Computed values

Within r2SCAN meta-GGA, Sc₆P₅ (space group C2/m, No. 12) is found to have an elastic constant C11 of 162 GPa, an elastic constant C12 of 41.5 GPa, an elastic constant C13 of 53.3 GPa, an elastic constant C22 of 164 GPa, an elastic constant C23 of 52.8 GPa and an elastic constant C33 of 155 GPa.

C22H24N2O8 (space group P-1) was studied in r²SCAN+rVV10, where its elastic constant C24 equals 0.8 GPa, its elastic constant C25 equals 3.6 GPa, its elastic constant C26 equals 2.0 GPa, its elastic constant C34 equals 0.1 GPa, its elastic constant C35 equals -26.6 GPa and its elastic constant C36 equals 1.9 GPa.

Within r2SCAN meta-GGA, Sr2Ir(OH)8 (space group P21/c) is found to have an elastic constant C46 of 0.5 GPa.

Sr₃Lu₄O₉ (space group R3, No. 146) was studied in r2SCAN meta-GGA, where its elastic constant C11 equals 221 GPa, its elastic constant C12 equals 103 GPa, its elastic constant C13 equals 62.8 GPa, its elastic constant C33 equals 245 GPa, its elastic constant C44 equals 43.7 GPa and its elastic constant C14 equals 0.7 GPa.

InTe₂ (space group Cmcm, No. 63) was studied in r²SCAN+rVV10 (remark: elastically unstable), where its elastic constant C44 equals -18.3 GPa, its elastic constant C55 equals 18.6 GPa and its elastic constant C66 equals 10.9 GPa.

Within r²SCAN+rVV10, ScPSe₂S₂ (space group P1̄, No. 2) is found to have an elastic constant C45 of 1.0 GPa, an elastic constant C46 of -1.9 GPa and an elastic constant C56 of 2.1 GPa.

Ba₃ZrS₅ (space group I4/mcm, No. 140) was studied in r²SCAN+rVV10, where its elastic constant C11 equals 65.5 GPa, its elastic constant C12 equals 19.9 GPa, its elastic constant C13 equals 32.6 GPa, its elastic constant C33 equals 76.3 GPa, its elastic constant C44 equals 29.4 GPa and its elastic constant C66 equals 24.0 GPa.

Within r2SCAN meta-GGA, Ti₄FeRu₃ (space group Pmmm, No. 47) is found to have an elastic constant C44 of 159 GPa, an elastic constant C55 of 89.8 GPa and an elastic constant C66 of 89.4 GPa.

ZrTa₃ (space group Cmmm, No. 65) was studied in r2SCAN meta-GGA, where its elastic constant C44 equals 37.2 GPa, its elastic constant C55 equals 53.5 GPa and its elastic constant C66 equals 57.3 GPa.

Sc₂RhPt (space group P4/mmm, No. 123) was studied in r2SCAN meta-GGA, where its elastic constant C11 equals 191 GPa, its elastic constant C12 equals 127 GPa, its elastic constant C13 equals 134 GPa, its elastic constant C33 equals 185 GPa, its elastic constant C44 equals 56.4 GPa and its elastic constant C66 equals 56.0 GPa.

Within r2SCAN meta-GGA, HoNiGe₂ (space group Cmcm, No. 63) is found to have an elastic constant C11 of 154 GPa, an elastic constant C12 of 85.1 GPa, an elastic constant C13 of 73.0 GPa, an elastic constant C22 of 175 GPa, an elastic constant C23 of 115 GPa and an elastic constant C33 of 153 GPa.

Within r²SCAN+rVV10, osmium oxide tetrafluoride (space group P2₁/c, No. 14) is found to have an elastic constant C44 of 16.6 GPa, an elastic constant C55 of 16.4 GPa, an elastic constant C66 of 13.2 GPa, an elastic constant C15 of -7.6 GPa, an elastic constant C25 of -7.8 GPa and an elastic constant C35 of -2.4 GPa.

niobium triselenide (space group P2₁/m, No. 11) was studied in r²SCAN+rVV10, where its elastic constant C46 equals 12.8 GPa.

Within r2SCAN meta-GGA, La₅CoAl₂ (space group Pbam, No. 55) is found to have an elastic constant C44 of 25.5 GPa, an elastic constant C55 of 22.1 GPa and an elastic constant C66 of 13.2 GPa.

babingtonite (Ca₂Fe₂Si₅O₁₄(OH)) was studied in r²SCAN+U, where its elastic constant C24 equals 3.8 GPa, its elastic constant C25 equals 1.6 GPa, its elastic constant C26 equals 6.0 GPa, its elastic constant C34 equals 16.2 GPa, its elastic constant C35 equals 11.0 GPa and its elastic constant C36 equals 7.7 GPa.

PtPS (space group Pbcn, No. 60) was studied in r²SCAN+rVV10 (remark: elastically unstable), where its elastic constant C44 equals 97.3 GPa, its elastic constant C55 equals -0.9 GPa and its elastic constant C66 equals 3.8 GPa.

NiSnOS (space group P1̄, No. 2) was studied in r2SCAN meta-GGA, where its elastic constant C45 equals -1.4 GPa, its elastic constant C46 equals 2.8 GPa and its elastic constant C56 equals -1.5 GPa.

Within r2SCAN meta-GGA, Cu₄Si (space group I4/m, No. 87) is found to have an elastic constant C11 of 236 GPa, an elastic constant C12 of 136 GPa, an elastic constant C13 of 135 GPa, an elastic constant C33 of 211 GPa, an elastic constant C44 of 83.5 GPa and an elastic constant C66 of 78.2 GPa.

ordered Ga₀.₈₇₅Al₀.₁₂₅ (space group Fm3̄m, No. 225) was studied in r2SCAN meta-GGA (remark: elastically unstable), where its elastic constant C11 equals 57.2 GPa, its elastic constant C12 equals 62.9 GPa and its elastic constant C44 equals 3.3 GPa.

V6Mo5Si (space group Immm) was studied in r2SCAN meta-GGA, where its elastic constant C44 equals 79.5 GPa, its elastic constant C55 equals 103 GPa and its elastic constant C66 equals 69.7 GPa.

Within r²SCAN+rVV10, Cs₃BP₂ (space group C2/c, No. 15) is found to have an elastic constant C44 of 9.1 GPa, an elastic constant C55 of 8.7 GPa, an elastic constant C66 of 7.0 GPa, an elastic constant C15 of -3.4 GPa, an elastic constant C25 of 2.6 GPa and an elastic constant C35 of 1.1 GPa.

Y₆C₂Bi₃ (space group I4/mmm, No. 139) was studied in r²SCAN+rVV10, where its elastic constant C11 equals 126 GPa, its elastic constant C12 equals 52.6 GPa, its elastic constant C13 equals 34.6 GPa, its elastic constant C33 equals 118 GPa, its elastic constant C44 equals 28.8 GPa and its elastic constant C66 equals 58.2 GPa.

lithium hexafluorozirconate (space group P3̄1m, No. 162) was studied in r2SCAN meta-GGA, where its elastic constant C11 equals 109 GPa, its elastic constant C12 equals 33.1 GPa, its elastic constant C13 equals 47.2 GPa, its elastic constant C33 equals 126 GPa, its elastic constant C44 equals 52.7 GPa and its elastic constant C15 equals -10.2 GPa.

Within r2SCAN meta-GGA, Mg2Pt3Sb (space group R-3m) is found to have an elastic constant C11 of 228 GPa, an elastic constant C12 of 86.0 GPa, an elastic constant C13 of 100 GPa, an elastic constant C33 of 281 GPa, an elastic constant C44 of 41.0 GPa and an elastic constant C14 of 16.6 GPa.

Within r2SCAN meta-GGA, Hf₄AlC₂O (space group P6̄m2, No. 187) is found to have an elastic constant C11 of 359 GPa, an elastic constant C12 of 73.1 GPa, an elastic constant C13 of 93.7 GPa, an elastic constant C33 of 324 GPa and an elastic constant C44 of 96.5 GPa.

Sr₃Ga₂Sb₄ (space group C2/c, No. 15) was studied in r²SCAN+rVV10, where its elastic constant C11 equals 72.2 GPa, its elastic constant C12 equals 19.3 GPa, its elastic constant C13 equals 25.3 GPa, its elastic constant C22 equals 90.5 GPa, its elastic constant C23 equals 21.2 GPa and its elastic constant C33 equals 60.3 GPa.

Within r2SCAN meta-GGA, CuMg3Sn2S8 (space group Imm2) is found to have an elastic constant C44 of 32.2 GPa, an elastic constant C55 of 24.6 GPa and an elastic constant C66 of 15.6 GPa.

Within r2SCAN meta-GGA, ScMn₂C₂ (space group Fddd, No. 70) is found to have an elastic constant C44 of 73.8 GPa, an elastic constant C55 of 50.3 GPa and an elastic constant C66 of 73.2 GPa.

C₁₅H₂₃NO (space group C2, No. 5) was studied in r²SCAN+rVV10, where its elastic constant C46 equals -0.1 GPa.

Ca2IrZn2 (space group C2/m) was studied in r2SCAN meta-GGA, where its elastic constant C44 equals 27.6 GPa, its elastic constant C55 equals 19.1 GPa, its elastic constant C66 equals 23.6 GPa, its elastic constant C15 equals -5.3 GPa, its elastic constant C25 equals 5.6 GPa and its elastic constant C35 equals -5.6 GPa.

EuY2Se4 (space group Pnma) was studied in r²SCAN+rVV10, where its elastic constant C11 equals 72.9 GPa, its elastic constant C12 equals 32.3 GPa, its elastic constant C13 equals 34.5 GPa, its elastic constant C22 equals 112 GPa, its elastic constant C23 equals 40.3 GPa and its elastic constant C33 equals 107 GPa.

La₃RhAu (space group Cmcm, No. 63) was studied in r2SCAN meta-GGA (remark: elastically unstable), where its elastic constant C11 equals 77.8 GPa, its elastic constant C12 equals 47.3 GPa, its elastic constant C13 equals 35.4 GPa, its elastic constant C22 equals 58.1 GPa, its elastic constant C23 equals 39.5 GPa and its elastic constant C33 equals 71.9 GPa.